Computed values

## In<sub>2</sub>PAs (P3m1)
GFN1-xTB (tight binding) results
lowest optical phonon at the zone centre (negative if imaginary): 21.35 cm⁻¹

## LiTlTiF6 (P312), +1.5% biaxial strain in the (0001) plane
HSE06+BSE results
binding energy of the lowest direct exciton: 2.255 eV
energy of the lowest bright exciton: 3.649 eV
refractive index at 589 nm with excitons: 1.769

## Sr<sub>2</sub>Fe<sub>3</sub>O<sub>5</sub> (Cmmm)
r2SCAN results
volume: 13.7 Å³/atom

## Ti<sub>2</sub>W<sub>2</sub>AgCu<sub>5</sub> (P4mm)
r2SCAN results
formation energy: 0.14 eV/atom

## WB4 (Immm), +2.25% shear strain between [100] and [010]
HSE06 results
theoretical band gap: 0.00 eV

## B<sub>3</sub>Al<sub>5</sub>As<sub>3</sub>Sb<sub>5</sub> (R3m)
HISS results
theoretical band gap: 0.00 eV

## PbHg<sub>2</sub>Te<sub>3</sub> (P-3m1), pressure: 2 GPa
r2SCAN results
change in volume: -3.703 %

## Co<sub>3</sub>AgCu<sub>2</sub> (P3m1)
r2SCAN results
volume: 12.3 Å³/atom

## SrAs<sub>4</sub>O<sub>6</sub>Br<sub>2</sub> (I4/mmm)
LDA results
remark: doubtful: it includes the strain energy of another functional's geometry
formation energy: -1.40 eV/atom

## TiNb<sub>3</sub>W<sub>3</sub>Al (R3), uniaxially strained by +1.5% along [11-20], zero transverse strain
r2SCAN+D3(BJ) results
density of states within about 0.2 eV of the Fermi level: 0.559 states/eV per atom

## Cs<sub>4</sub>Ca<sub>2</sub>Cl<sub>4</sub>IBr<sub>3</sub> (Amm2), +0.5% axial strain in the [010] direction
MGGAC results
theoretical smallest direct gap: 5.921 eV

## Rh<sub>7</sub>Al (Fm-3m), (001) plane strained biaxially by -0.75%
PET-MAD-S 1.6 (machine-learned potential) results
energy relative to the unstrained cell: 1.863 meV/atom
mean in-plane stress, positive in tension: -2.948 GPa

## GeCO4 (I-4)
optPBE-vdW results
theoretical band gap: 4.88 eV

## Ta<sub>2</sub>TiSi<sub>3</sub>C<sub>6</sub> (P3m1), +3% biaxial strain in (11-20), no Poisson relaxation
PBEsol results
remark: doubtful: the average over energy may be far from the value at the Fermi level itself, and can even change the other way
density of states within about 0.4 eV of the Fermi level: 0.317 states/eV per atom

## Na<sub>4</sub>HgP<sub>2</sub> (R-3m), +1.5% axial strain in the [0001] direction
HSE06@PBE results
theoretical smallest direct gap: 1.692 eV

## TiAu4 (I4/m), -3% uniaxial strain along [110]
HSE06 results
theoretical band gap: 0.00 eV

## NiAuAl<sub>4</sub> (P3m1)
r2SCAN results
volume: 14.9 Å³/atom

## SbSeBr (P6<sub>3</sub>mc), in the unit cell of SbSeCl
HSE06+D3 results
elastic constant C33: 36.29 GPa
elastic constant C44: 10.83 GPa
Poisson's ratio (Hill average): 0.283

## In<sub>3</sub>Ga<sub>4</sub>AlN<sub>8</sub> (Pm)
PBEsol results
volume: 12.7 Å³/atom

## Ta2Se3 (P21/m), +3% biaxial strain in the (001) plane, other dimensions held
PBEsol results
density of states within about 0.2 eV of the Fermi level: 0.432 states/eV per atom
energy relative to the unstrained cell: 20.70 meV/atom
mean in-plane stress, positive in tension: 5.140 GPa

## Be<sub>4</sub>OsGe (F-43m), in the unit cell of Be<sub>4</sub>FeGe
LDA results
density of states within about 0.2 eV of the Fermi level: 0.124 states/eV per atom

## Sc<sub>4</sub>BiSe<sub>3</sub> (P2/c)
LDA results
remark: doubtful: it includes the strain energy of another functional's geometry
formation energy: -1.49 eV/atom

## CaPdGa (P2<sub>1</sub>/c), (100) plane strained biaxially by +2%
PBEsol results
volume: 20.5 Å³/atom

## CoPtNiGa (P4/nmm)
HSE06 results
remark: doubtful: it relaxed to a cell whose proportions differ from the given one's by over 8%
theoretical band gap: 0.00 eV